Calculated properties

amorphous form of Ga2O3, O atom (bonded to 3 Ga; 3.43 Å from the defect) at interstitial H (charge -1; as H on metal; nearest metals Ga at 1.6 Å, Ga at 1.7 Å, Ga at 2.5 Å, Ga at 2.6 Å and Ga at 3.2 Å)
functional: HSE06 on r2SCAN geometries
remark: such values missed their lab check; a learned potential made the glass; usually not the lowest form at this charge
¹⁷O quadrupolar coupling constant C_Q: 5.68 MHz

gas-phase ion-pair formation e⁻ + CrO2HEt → CrO2H⁻ + C2H5⁺ + e⁻
functional: B2GP-PLYP-D3(BJ)//ωB97X-D3(BJ)
remark: not checked against measurements; the double hybrid and the other functionals disagree
thermochemical threshold at 0 K: 8.82 eV

C2H6 on Al/Ni-terminated NiAl(110)
functional: rev-vdW-DF2
intra-adsorbate C–H bond length: 1.10 Å
d_C–C of the adsorbed species: 1.52 Å

polar Pca2₁ orthorhombic HfO2, (011)-oriented film, ε = +1% (biaxial), monodomain, x1 along the long cell axis, x3 along P referenced to fluorite
functional: r2SCAN+rVV10
remark: not checked against measurements
C11: 369 GPa
C22: 403 GPa
C33: 397 GPa
C23: 126 GPa
C13: 101 GPa
C12: 137 GPa

AlH(CH3)2* + TiI4* ⟶ AlH(CH3)2I* + TiI3* step at the Al-terminated γ-TiAl (110) slab
functional: rev-vdW-DF2
remark: this method puts whole depositions too far uphill; an adsorbed state has a lower form, perhaps behind a barrier; an adsorbate has partly split
reaction energy for separately adsorbed reactants and products: -1.43 eV

Ge-site-doped SiGe (F-43m) with 8.7×10²⁰ B atoms per cm³ (3.7% of that sublattice), ordered alloy phase, periodic dopants in the neutral charge state, undoped r2SCAN lattice vectors, spin-orbit effects omitted
functional: TASK on r2SCAN geometries
remark: not checked against measurements
E_VBM − E_F of the pure host at equal hole concentration with a homogeneous compensating background charge: 0.364 eV

amorphous InGaZnO4 of low density (4.75 g/cm³), In atom (with a share of the trapped electrons; neighbours O at 2.13, 2.16, 2.16 and 2.20 Å; nearest metal In at 2.84 Å; 1.89 Å from the defect) at an O vacancy holding one H (charge -1; as H on metal; the missing O was bonded to 3 In; nearest metals In at 1.6 Å, In at 1.9 Å, In at 2.1 Å, Zn at 3.0 Å and Zn at 3.3 Å)
functional: LAK on r2SCAN geometries
remark: such values missed their lab check, which had only other elements; a learned potential made the glass; it may ionize in a larger cell; metals trap two of the electrons, and in HSE06 such forms are almost never as stable as charge +1; the sign means little, as η is near 1
¹¹⁵In nuclear quadrupole coupling constant (C_Q): -133 MHz
η_Q: 0.95

fragmentation of gas-phase CoCl2(AsH3)⁺ to AsH3⁺ and neutral CoCl2
functional: ωB97M-V//ωB97X-D3(BJ)
remark: not checked against measurements; a ground state's spin is unsure
fragmentation energy at 0 K: 0.85 eV

hydroxylated α-Al2O3(0001) surface with 15.3 bridging OH groups per nm², band of the bend of OH bonded to two Al (the 3rd highest in wavenumber of 3 such; one mode per cell) at the reacting site before the step O-H* + MoCl5 → O-MoCl4* + HCl, cell area 1.4 nm²
functional: rev-vdW-DF2
remark: not checked against measurements; less sure, as it couples to atoms that were held
absolute IR intensity A per cell (E-field perpendicular to the surface): 4.1 km/mol

atomic N adsorbate/RhAl(110) (mixed Al/Rh termination)
functional: rev-vdW-DF2
minimum adsorbate–surface N–Al distance: 1.83 Å
minimum adsorbate–surface N–Rh distance: 2.23 Å

anatase TiO2 with 2 Si for Ti in 8 formula units, one quasi-random cell, stress-free, space group C2/m, the ideal anatase cell's axes a ≤ b
functional: PBEsol on r2SCAN+rVV10 geometries
remark: not checked against measurements
average BEC of Ti along a: 5.87 e
mean Born effective charge Z*_bb of Ti: 6.05 e
Born effective charge along c averaged over all Ti ions: 5.42 e
average BEC of Si along a: 4.87 e
mean Born effective charge Z*_bb of Si: 4.85 e
Born effective charge along c averaged over all Si ions: 4.42 e

diamond cubic Si [Fd-3m], substitutional antimony (SbSi), defect charge +1, concentration 1e20 cm⁻³, carrier-phonon scattering not included
functional: HSE06 (partly with r2SCAN force constants) + T-matrix and Boltzmann transport
remark: the same calculation in r2SCAN missed its lab check on dopants that give free carriers
κ_L (300 K, boundary MFP 20 nm): 13.9 W/m·K
κ_L (300 K, boundary MFP 100 nm): 27.2 W/m·K
κ_L (300 K, boundary MFP 1000 nm): 41.6 W/m·K

polar orthorhombic (Pca21) Hf0.5Zr0.5O2 with Al on 6.25% of the cation sites, Ga on 6.25% of the cation sites and compensating vacancies on 3.12% of the O sites, stress-free, one quasi-random Hf14Zr14Al2Ga2O62 cell
functional: r2SCAN+rVV10
remark: the polar phase is strongly distorted
mean static dielectric constant at fixed strain: 23.9
ε_11^S (static, a = long axis): 19.8
static dielectric tensor component ε_22 at constant strain: 24.7
static dielectric constant parallel to the polarization axis c at constant strain: 27.2

AlN [P63mc], ordered alloy with S on 1 of 8 N sites, wurtzite structure, neutral Al8N7S cell of symmetry P3m1, in shear on (10-10) along [-12-10], other stresses relaxed
functional: r²SCAN
remark: run without spin, though a magnetic state lies lower at the highest stress
relative volume change at 1.4% shear strain: 0.0 %
relative volume change at 3.5% shear strain: 0.0 %
relative volume change at 7% shear strain: -0.1 %
relative volume change at 10.5% shear strain: -0.2 %
relative volume change at 14% shear strain: -0.4 %
relative volume change at 17.5% shear strain: -0.8 %

purple gold (Al2Au)
functional: LAK
remark: not checked against measurements
specific Sharvin conductance, (001) plane: 0.735 ×10¹⁵ S/m²
specific Sharvin conductance, (110) plane: 0.715 ×10¹⁵ S/m²
specific Sharvin conductance, (111) plane: 0.757 ×10¹⁵ S/m²
⟨G/A⟩ in the ballistic limit, averaged over all plane normals: 0.737 ×10¹⁵ S/m²

P + W system (two neutral atoms in free space), lowest-lying electronic state obtained
functional: scalar-relativistic r2SCAN
E_HOMO at R = 0.25 Å: -5.35 eV
E_HOMO at R = 0.3 Å: -3.68 eV
E_HOMO at R = 0.35 Å: -3.02 eV
E_HOMO at R = 0.4 Å: -3.25 eV
E_HOMO at R = 0.45 Å: -4.31 eV
E_HOMO at R = 0.5 Å: -4.31 eV

amorphous Si3N4 with 4.3 NH2 and 4.3 NH per nm², reaction N-H* + Hf(MeCp)2Me2 → N-Hf(MeCp)2Me* + CH4 (Hf(MeCp)2Me2 = dimethylbis(methylcyclopentadienyl)hafnium) at a full inhibitor layer of acetylacetone (enol) (bound by Hacac + NH2* → C5H7O2* + NH3; 3.4 per nm²), less one molecule per cell,, 1.16 nm² cell
functional: ωB97M-V//r2SCAN+rVV10
remark: not checked against measurements; its edge-sharing tetrahedra may be unusually reactive; one patch of a glass that a learned potential made; the slab has a lower form
transition-state energy referenced to the reactants at infinite separation: 1.53 eV
ΔE‡ (from the adsorbed state): 2.58 eV
shift of the transition-state energy by the inhibitor, inhibited less uninhibited surface, each at its best site: 1.34 eV
ΔE_rxn (separated reactants → separated products): -0.43 eV

Ge on In's site beside a vacancy of Se in free-standing monolayer InSe
functional: rev-vdW-DF2
remark: such values missed their lab check
(0/1-) charge transition level above the VBM: 1.17 eV
(0/1-) charge transition level below the CBM: 0.29 eV
ε(0/-1) vs. vacuum: -4.99 eV

gas-phase dissociative ionization e⁻ + BCl(NMe2) → B(NMe2) + Cl⁺ + 2 e⁻
functional: CCSD(T)//ωB97X-D3(BJ)
remark: not checked against measurements
thermochemical threshold at 0 K: 16.54 eV

gaseous OsOF2, name: difluorooxoosmium
functional: binary-encounter-Bethe (BEB) theory on Hartree-Fock orbitals with an ωB97M-V threshold
remark: not checked against measurements; Hartree-Fock's electronic state may differ from DFT's
peak total electron-impact ionisation cross-section: 7.46 Å²
position of the maximum in the electron ionisation cross-section: 104 eV

SiBrCl2 surface species on C54-TiSi2(131) with Si and Ti in the outermost layer (axis lengths a < b < c)
functional: optB88-vdW//rev-vdW-DF2
remark: the same calculation in rev-vdW-DF2 missed its lab check
ΔE_form (ref. HCl(g), SiH4(g), HBr(g), H2(g)): -4.69 eV

a-InGaZnO (In:Ga:Zn = 4:2:3), In atom (bonded to 6 O; 2.78 Å from the defect) at interstitial H (charge -1; as a hydroxyl; nearest metals In at 2.6 Å, In at 2.7 Å, In at 2.8 Å, In at 2.8 Å and Zn at 3.1 Å)
functional: HSE06 on r2SCAN geometries
remark: such values missed their lab check, which had only other elements; a learned potential made the glass; it may ionize in a larger cell; metals trap two of the electrons, and in HSE06 such forms are almost never as stable as charge +1; includes a lasting rearrangement of the glass
¹¹⁵In nuclear quadrupole coupling constant (C_Q): 151 MHz

aqueous conversion of [WO(O2)2(H2O)2] (distorted pentagonal bipyramidal, singlet, ligand bound by 4 O) to [WO(HO2)(O2)(OH)(H2O)2] (pentagonal bipyramidal, singlet, ligand bound by 3 O, protonated at O), balanced by liquid water; ligand, in any protonation state: peroxide
functional: r2SCAN-D4/SMD//B3LYP-D4 with no outer waters
remark: not checked against measurements
standard-state Gibbs free energy change (25 °C): 23.2 kJ mol⁻¹

aqueous cleavage of the In-O bond of In(OH)2(H2O)-OZn(OH)(H2O)2 (a cluster model of an oxide of In, Ga, Zn or Sn, such as IGZO or ITO) by H3PO4, 3 additional explicit H₂O, etchant at 1 mol L⁻¹, path starting with binding of the new group at the metal center
functional: r2SCAN-D4/SMD//B3LYP-D4
remark: this method missed its lab check; in ωB97M-V/SMD it lies below a neighboring minimum, so is no barrier from that side; includes the metal's uptake of water; the metal may hold too few waters; forms with a further bridge, which can be much lower, were left out
free energy of the hydrogen-transfer transition state TS2 with respect to the isolated reactants at 25 °C: -78.2 kJ mol⁻¹

gas-phase Mo(C4H6)(CO)4 fragmentation yielding Mo(C4H6)(CO)3 and CO, ligand: butadiene
functional: r2SCAN-D4//ωB97X-D3(BJ)
remark: not checked against measurements
bond dissociation energy D_0: 1.43 eV

interface between two Si-terminated fluorite CoSi2(111) slabs with 8.2 interfacial S atoms per nm², written bottom/top, close-packed rows ∥, the two leads aligned with each other
functional: r²SCAN
remark: an idealized interface
mean Bader partial charge of S in the interlayer: -1.18 e
shortest sulfur-silicon distance: 2.21 Å
shortest sulfur-cobalt distance: 2.34 Å

single Al adatom on the Mo(100) surface
functional: transition-state theory on RPBE with PBEsol's prefactor
remark: the same calculation in r2SCAN+rVV10 missed its lab check on barriers
jump rate per path along the easiest diffusion direction at 25 °C: 1.4e-08 s⁻¹
jump rate per path along the easiest diffusion direction at 100 °C: 0.00019 s⁻¹
jump rate per path along the easiest diffusion direction at 250 °C: 11 s⁻¹
jump rate per path along the easiest diffusion direction at 400 °C: 4500 s⁻¹

rutile TiO2 with 2 Al for Ti and 1 O vacancy in 16 formula units, lowest arrangement found, (101) film clamped to the lattice of IrO2, space group Cm
functional: r2SCAN+rVV10
remark: not checked against measurements; the rutile cell can't hold a distortion that may lower it; functionals give different space groups; for one orientation of the dopants
elastic strain energy relative to the stress-free state: 6.0 meV per formula unit
mean biaxial stress (negative if compressive): -1.7 GPa
film in-plane strain set through the basal cell parameter (positive in tension): -2.07 %
in-plane film strain due to the mismatch in c (positive if tensile): 7.48 %

polar orthorhombic (Pca21) HfO2 with Al on 6.25% of the cation sites, Ce on 3.12% of the cation sites and compensating vacancies on 1.56% of the O sites, stress-free, one quasi-random Hf29Al2CeO63 cell
functional: r2SCAN+rVV10
ECN(O): 3.3
mean bond distance of O to its bonded neighbours: 2.113 Å

the gas-phase dissociation Ga(OEt)3 → Ga(OEt)2 + OEt
functional: ωB97M-V//ωB97X-D3(BJ)
remark: not checked against measurements; a structure keeps a stray imaginary mode
bond dissociation energy D_0: 3.69 eV

Pca2_1 Hf0.5Zr0.5O2:Ge with 6.25% Ge on the cation sublattice and 3.12% uncompensated O vacancies on the O sublattice, zero external stress, one Hf15Zr15Ge2O62 SQS supercell, one domain, index 1 for the long axis and 3 for the polar axis, pointing along P relative to fluorite
functional: r2SCAN+rVV10
clamped-ion elastic stiffness constant c33: 420 GPa

reactant complex of the gas-phase abstraction Ir(MeCp)(chd) + NH2 → Ir(cyclo[C(CH2)CHCHCHCH])(chd) + NH3, doublet; chd: 1,3-cyclohexadiene
functional: ωB97M-V//ωB97X-D3(BJ)
remark: not checked against measurements
enthalpy minus the summed enthalpies of the isolated reactants, all at 298 K: -9.0 kJ mol⁻¹